Computed values

Compound & Space group & Case & Functional & Static permittivity & lab value \\
\hline
trigonal LaLuO$_{3}$ (lanthanum lutetium oxide) & P3m1 & +4.5% [0001]/[1$\bar{1}$00] shear strain & PBE & 23.1 & unstrained LaLuO3 (perovskite, Pnma): static permittivity = 22 (single crystal) \\
beta-Ge3N4 & P63/m & started as P63 & PBE & 10.3 & Ge3N4 (phase not stated): static permittivity = 6.5 (film) \\